Computed values

| Crystal | Space group | System | Theory | Remark | Result |
|---|---|---|---|---|---|
| Ni3Si (nickel silicide) | Pm-3m | iridium at the silicon position | PBEsol on r²SCAN geometries | not checked against measurements | dissolution energy of Ir with elemental bulk Ir and Si as reference states 3.20 eV |
| amorphous GaZnO_x (Ga/Zn = 1/2) | - | O atom (neighbours Ga at 1.83 Å (which has 3 O), Ga at 1.91 Å (5 O), Zn at 1.98 Å (4 O); 2.83 Å from the defect) at an O vacancy (charge +1; the missing O was bonded to 3 Ga and 1 Zn; nearest metals Ga at 1.7 Å, Ga at 1.9 Å, Ga at 2.3 Å, Zn at 2.4 Å and Ga at 3.1 Å) | r²SCAN | not checked against measurements; a learned potential made the glass; this form is never the stable one in HSE06 | isotropic component of the ¹⁷O hyperfine tensor -45.3 MHz; ¹⁷O hyperfine principal value (smallest in magnitude) -35.2 MHz; principal ¹⁷O hyperfine coupling constant of intermediate magnitude -35.7 MHz; principal ¹⁷O hyperfine coupling constant of largest magnitude -65.0 MHz |